Simulation summary

crystal; symmetry; case; method; remark; calculated E_gap [eV]; experiment
C₈H₁₈P₂O₄; C2/m; -; HSE06+D3(BJ); -; 5.48; -
Rb2MgMnF6; P4/mmm; +1% biaxial strain in the (001) plane; DFT (r2SCAN); not the ground state; 3.37; -
GaBN2; P3m1; -; hybrid DFT (HSE06); -; 4.78; -
Zr3O; P-31c; -; DFT (PBEsol); -; 0.00; -
strontium subnitride; R3̄m; -; r2SCAN+D3(BJ); -; 0.00; -
tetragonal calcium titanate perovskite; -; -; hybrid DFT (HSE06); -; 3.82; CaTiO3 (Pnma): band gap = 3.4 eV
Pb2Hf2ZrO8; C2/m; -; evGW0@PBEsol; -; 4.66; -
C₂H₆Zn; P2₁/c; at 1 GPa; PBEsol+D3(BJ); -; 4.27; -